First-principles data

| Compound | Symmetry | Functional | Main component Vzz of the EFG tensor at Lu [×10²¹ V/m²] | Lu-site field-gradient asymmetry parameter | Absolute value of eQV_zz/h at the lutetium nucleus [MHz] | Highest NQR transition frequency for Lu [MHz] | Main component Vzz of the EFG tensor at Ga [×10²¹ V/m²] | Ga-site field-gradient asymmetry parameter |
|---|---|---|---|---|---|---|---|---|
| hexagonal LuGaO3 | P63/mmc | r²SCAN | 23.6 | 0.00 | 1992 | 427 | -9.15 | 0.00 |